{"formula": "a-Al2O3 slab with 7.2 surface OH per nm²", "case": "reaction O-H* + MoCl5 → O-MoCl4* + HCl at a full inhibitor layer of butylphosphonic acid (bound by BuPO3H2 + OH* → PC4H10O3* + H2O; 5.4 per nm²), lateral cell area: 1.11 nm²", "xc": "optB88-vdW//r2SCAN+rVV10", "remark": "not checked against measurements; from a constrained structure, not a true saddle; one patch of a glass that a learned potential made; the reference layer relaxed to a lower form; the slab has a lower form", "transition-state energy referenced to the reactants at infinite separation [eV]": 9.13, "activation energy from the adsorbed state [eV]": 9.82, "ΔE_TS, inhibited minus uninhibited surface, each at its best site [eV]": 10.35}
{"formula": "a-SiO2 slab with 4.1 surface OH per nm²", "case": "reaction [C11H19O2]* + Ru(EtCp)2 → EtCp* + [C11H19O2]Ru(EtCp) (Ru(EtCp)2 = bis(ethylcyclopentadienyl)ruthenium) at a full inhibitor layer of 2,2,6,6-tetramethyl-3,5-heptanedione (enol) (bound by Hthd + OH* → C11H19O2* + H2O; 1.4 per nm²), lateral cell area: 1.45 nm²", "xc": "optB88-vdW//r2SCAN+rVV10", "remark": "not checked against measurements; a structure isn't fully relaxed; from a constrained structure, not a true saddle; one patch of a glass that a learned potential made; the reference layer relaxed to a lower form; the slab has a lower form", "transition-state energy referenced to the reactants at infinite separation [eV]": 6.74, "activation energy from the adsorbed state [eV]": 7.93}
{"formula": "clean W(110)", "case": "reaction HfCp(NMe2)3 → Hf(C5H5)(NMe2)2* + NMe2* (HfCp(NMe2)3 = (cyclopentadienyl)tris(dimethylamido)hafnium) at a full inhibitor layer of acetic acid (bound by AcOH → C2H3O2* + ½ H2; 7.4 per nm²), less one molecule per cell,, lateral cell area: 1.48 nm²", "xc": "r2SCAN+rVV10", "remark": "not checked against measurements; from a constrained structure, not a true saddle; the inhibitors move aside, over an unknown barrier", "transition-state energy referenced to the reactants at infinite separation [eV]": 4.47, "activation energy from the adsorbed state [eV]": 4.98, "ΔE_TS, inhibited minus uninhibited surface, each at its best site [eV]": 7.44}
{"formula": "a-HfO2 slab with 6.7 surface OH per nm²", "case": "reaction [C5H7O2]* + HfCp2Cl2 → Cl* + [C5H7O2]Hf(C5H5)2Cl* (HfCp2Cl2 = dichlorobis(cyclopentadienyl)hafnium) at a full inhibitor layer of acetylacetone (enol) (bound by Hacac + OH* → C5H7O2* + H2O; 3.3 per nm²), less one molecule per cell,, lateral cell area: 1.19 nm²", "xc": "r2SCAN+rVV10", "remark": "not checked against measurements; one patch of a glass that a learned potential made", "transition-state energy referenced to the reactants at infinite separation [eV]": 0.57, "activation energy from the adsorbed state [eV]": 1.24, "reaction energy to the adsorbed products, relative to the separated reactants [eV]": 0.01}
{"formula": "a-Si3N4 with 4.3 NH2/nm² and 4.3 NH/nm²", "case": "reaction N-H* + Ru(EtCp)(dmpd) → N-Ru(EtCp)* + Hdmpd (Ru(EtCp)(dmpd) = (2,4-dimethylpentadienyl)(ethylcyclopentadienyl)ruthenium) at a full inhibitor layer of acetic acid (bound by AcOH + NH2* → C2H3O2* + NH3; 4.3 per nm²), lateral cell area: 1.16 nm²", "xc": "ωB97M-V//r2SCAN+rVV10", "remark": "not checked against measurements; from a constrained structure, not a true saddle; its edge-sharing tetrahedra may be unusually reactive; one patch of a glass that a learned potential made; the slab has a lower form", "transition-state energy referenced to the reactants at infinite separation [eV]": 1.81, "activation energy from the adsorbed state [eV]": 2.92, "ΔE_TS, inhibited minus uninhibited surface, each at its best site [eV]": 1.33}
{"formula": "clean Ru(0001)", "case": "reaction AlMe3 → C3H8Al* + H* (by C-H scission; AlMe3 = trimethylaluminium) at a full inhibitor layer of butanethiol (bound by BuSH → C4H9S* + ½ H2; 5.7 per nm²), lateral cell area: 1.57 nm²", "xc": "r2SCAN+rVV10", "remark": "not checked against measurements; a higher saddle may lie on the way; other bonds change too; the inhibitors move aside, over an unknown barrier; the top may be a constrained point on the way into the layer", "transition-state energy referenced to the reactants at infinite separation [eV]": 2.18, "ΔE_TS, inhibited minus uninhibited surface, each at its best site [eV]": 3.89}
{"formula": "clean Pt(111)", "case": "reaction HfCp2Cl2 → C10H9Cl2Hf* + H* (by C-H scission; HfCp2Cl2 = dichlorobis(cyclopentadienyl)hafnium), lateral cell area: 1.07 nm²", "xc": "optB88-vdW//r2SCAN+rVV10", "remark": "r2SCAN+rVV10 missed its lab check on barriers; a lower path may exist; its electronic state is in doubt", "transition-state energy referenced to the reactants at infinite separation [eV]": -0.71}
{"formula": "bare Mo(110)", "case": "reaction MoOCl4 → MoCl4* + O* at a full inhibitor layer of 3-hexyne (bound by hexyne → C6H9* + ½ H2; 3.3 per nm²), 1.54 nm² cell", "xc": "r2SCAN+rVV10", "remark": "not checked against measurements; from a constrained structure, not a true saddle", "transition-state energy referenced to the reactants at infinite separation [eV]": -2.34, "ΔE_TS, inhibited minus uninhibited surface, each at its best site [eV]": 3.94}